DFT results

CaPdTeO6 (P-31c), negative charge carriers (e⁻) / r²SCAN+SOC (remark: The electrons are so heavy that they may hop rather than move in bands, which the calculation assumes) / Seebeck coefficient at 300 K (doping 1e+18 per cm³) -792 μV/K / Seebeck coefficient at 300 K (doping 1e+19 per cm³) -594 μV/K / Seebeck coefficient at 300 K (doping 1e+20 per cm³) -395 μV/K / Seebeck coefficient at 300 K (doping 1e+21 per cm³) -195 μV/K
Ag2Ta4O11 (R-3c), holes / r²SCAN+SOC (remark: The holes are so heavy that they may hop rather than move in bands, which the calculation assumes) / Seebeck coefficient at 300 K (doping 1e+18 per cm³) 730 μV/K / Seebeck coefficient at 300 K (doping 1e+19 per cm³) 531 μV/K / Seebeck coefficient at 300 K (doping 1e+20 per cm³) 334 μV/K / Seebeck coefficient at 300 K (doping 1e+21 per cm³) 143 μV/K
struvite-type KMgAsO4·6H2O, negative charge carriers (e⁻) / HSE06+SOC / Seebeck coefficient at 300 K (doping 1e+18 per cm³) -409 μV/K / Seebeck coefficient at 300 K (doping 1e+19 per cm³) -218 μV/K / Seebeck coefficient at 300 K (doping 1e+20 per cm³) -70 μV/K
Péligot's salt (KCrO3Cl), positive charge carriers (holes) / r²SCAN+SOC (remark: The holes are so heavy that they may hop rather than move in bands, which the calculation assumes) / Seebeck coefficient at 300 K (doping 1e+18 per cm³) 783 μV/K / Seebeck coefficient at 300 K (doping 1e+19 per cm³) 585 μV/K / Seebeck coefficient at 300 K (doping 1e+20 per cm³) 386 μV/K / Seebeck coefficient at 300 K (doping 1e+21 per cm³) 182 μV/K